Simulation summary

With HSE06, we obtain for IrV3Zr2 (space group R-3m) a density of states within about 0.2 eV of the Fermi level of 0.287 states/eV per atom.
Calculations on ZnCuPdLa (space group R3m) (-3.6% biaxial strain parallel to (11-20), zero out-of-plane strain) with r2SCAN+D3(BJ)-ATM+SOC yield a density of states within about 0.2 eV of the Fermi level of 0.524 states/eV per atom, a mean Fermi velocity of 5.249 10⁵ m/s, an energy relative to the unstrained cell of 31.72 meV/atom and a mean in-plane stress, positive in tension of -7.847 GPa.
Calculations on La2PdSi3 (space group Pmm2) (+2% biaxial strain in the (001) plane) with HSE06 yield a density of states within about 0.2 eV of the Fermi level of 0.273 states/eV per atom, an energy relative to the unstrained cell of 8.624 meV/atom and a mean in-plane stress, positive in tension of 3.174 GPa.
Calculations on AlWTi2 (space group P4/mmm) with LDA (VWN) yield a density of states within about 0.2 eV of the Fermi level of 0.624 states/eV per atom and a mean Fermi velocity of 3.797 10⁵ m/s.
Calculations on RhNiCu2 (space group Fm-3m) (on the lattice of RhNiZn2) with r2SCAN yield a density of states within about 0.2 eV of the Fermi level of 1.199 states/eV per atom, a mean Fermi velocity of 2.112 10⁵ m/s, a spin polarisation near the Fermi level of -74.73 %, a largest spin moment on one atom of 0.747 μB, a Drude plasma energy (mean over directions) of 4.827 eV and a resistivity times mean free path, ρλ (mean over directions) of 8.746 10⁻¹⁶ Ω m².
Calculations on C4SiGe3 (space group R3m) with PBEsol yield a density of states within about 0.2 eV of the Fermi level of 0.201 states/eV per atom.
Calculations on SnMg4C2Sb (space group P-6m2) with HSE06 yield a density of states within about 0.2 eV of the Fermi level of 0.473 states/eV per atom.
With r2SCAN, we obtain for CuAgV2 (space group P4mm) a density of states within about 0.2 eV of the Fermi level of 0.994 states/eV per atom, a mean Fermi velocity of 2.813 10⁵ m/s, a Drude plasma energy (mean over directions) of 4.491 eV, a Drude plasma energy (in the basal plane) of 4.807 eV, a Drude plasma energy (along c) of 3.781 eV and a resistivity times mean free path, ρλ (mean over directions) of 8.236 10⁻¹⁶ Ω m².
With HSE06, we obtain for Al3CuIr2Y3 (space group P-62m) (cell parameters taken from Y3Ni2CuAl3) a density of states within about 0.2 eV of the Fermi level of 0.418 states/eV per atom.
Calculations on Sn2Zn3Te5 (space group C2/m) with r2SCAN+SOC yield a density of states within about 0.2 eV of the Fermi level of 0.237 states/eV per atom.
With r2SCAN+D3(BJ), we obtain for Ti3InC (space group Cmmm) (on the lattice of Ti3InN) a density of states within about 0.2 eV of the Fermi level of 0.507 states/eV per atom.
With SOGGA, we obtain for Au5ScSi (space group P4/mmm) a density of states within about 0.2 eV of the Fermi level of 0.459 states/eV per atom.
With r2SCAN+SOC, we obtain for PdW4Si5 (space group P4/mmm) a density of states within about 0.2 eV of the Fermi level of 0.635 states/eV per atom.
Calculations on Ni4RhTa (space group F-43m) ((001) in-plane biaxial strain of +0.75%) with SCAN+rVV10 yield a density of states within about 0.2 eV of the Fermi level of 1.032 states/eV per atom.
With vdW-DF-cx, we obtain for Ir3Mg (space group Imm2) a density of states within about 0.2 eV of the Fermi level of 0.477 states/eV per atom and a mean Fermi velocity of 5.474 10⁵ m/s.
Calculations on Zn3Rh2Y (space group P6/mmm) with WC yield a density of states within about 0.2 eV of the Fermi level of 0.582 states/eV per atom.
Calculations on ZnFe2Ti3 (space group P4/mmm) (P = 7.5 GPa) with PBEsol yield a density of states within about 0.2 eV of the Fermi level of 0.454 states/eV per atom.
With r2SCAN-L, we obtain for AgPd7 (space group Fm-3m) (remark: doubtful) a density of states within about 0.2 eV of the Fermi level of 1.588 states/eV per atom.
With vdW-DF-cx, we obtain for Sn2S2SeTe (space group P3m1) (uniaxial [1-100] strain of -0.5%) a density of states within about 0.2 eV of the Fermi level of 0.249 states/eV per atom, an energy relative to the unstrained cell of 0.141 meV/atom and a uniaxial stress, positive in tension of -0.302 GPa.
Calculations on PdMg3Ca2 (space group R-3m) with HSE06 (remark: doubtful) yield a density of states within about 0.2 eV of the Fermi level of 0.385 states/eV per atom.
Calculations on TaTiN (space group P4/nmm) with TPSS yield a density of states within about 0.2 eV of the Fermi level of 0.944 states/eV per atom.
With r2SCAN, we obtain for Al3RhIr2 (space group Cmmm) a density of states within about 0.2 eV of the Fermi level of 0.291 states/eV per atom.
Calculations on ZnRh2NiC (space group P4/mmm) with LDA yield a density of states within about 0.2 eV of the Fermi level of 0.266 states/eV per atom.
Calculations on Ca4Cu (space group Pm-3m) with r2SCAN-L yield a density of states within about 0.2 eV of the Fermi level of 0.936 states/eV per atom.
With HSE06, we obtain for YbIn2Sb2 (space group P-3m1) (on the lattice of YbCd2Sb2) a density of states within about 0.2 eV of the Fermi level of 0.345 states/eV per atom.
With PBEsol, we obtain for Fe3VZr2 (space group R-3m) a density of states within about 0.2 eV of the Fermi level of 0.993 states/eV per atom, a spin polarisation near the Fermi level of -25.66 % and a largest spin moment on one atom of 0.928 μB.
With rVV10, we obtain for VHfS2Te2 (space group P-3m1) a density of states within about 0.2 eV of the Fermi level of 0.700 states/eV per atom, a spin polarisation near the Fermi level of 65.84 %, a shear modulus (Hill average) of 13.68 GPa, a Young's modulus (Hill average) of 36.94 GPa, an elastic constant C11 of 66.07 GPa and an elastic constant C12 of 46.83 GPa.
With r2SCAN+D3(BJ), we obtain for TaNTe (space group R-3m) a density of states within about 0.2 eV of the Fermi level of 0.278 states/eV per atom.
With r2SCAN, we obtain for IrTiGe (space group F-43m) a density of states within about 0.2 eV of the Fermi level of 1.425 states/eV per atom, a mean Fermi velocity of 2.346 10⁵ m/s, a Drude plasma energy (mean over directions) of 3.942 eV and a resistivity times mean free path, ρλ (mean over directions) of 8.800 10⁻¹⁶ Ω m².
With PBEsol, we obtain for CuMgO2 (space group Cmme) (uniaxial [010] strain of -1.5%) a density of states within about 0.2 eV of the Fermi level of 0.249 states/eV per atom, an energy relative to the unstrained cell of 1.610 meV/atom and a uniaxial stress, positive in tension of -3.679 GPa.
Calculations on VNbCSn (space group P-6m2) with PBEsol yield a density of states within about 0.2 eV of the Fermi level of 0.577 states/eV per atom, a shear modulus (Hill average) of 90.60 GPa, a Young's modulus (Hill average) of 231.4 GPa, an elastic constant C11 of 282.4 GPa, an elastic constant C12 of 108.8 GPa and an elastic constant C13 of 124.7 GPa.
With PBEsol, we obtain for BiTeSe (space group C2/m) (cell parameters taken from SbTeSe) a density of states within about 0.2 eV of the Fermi level of 0.578 states/eV per atom.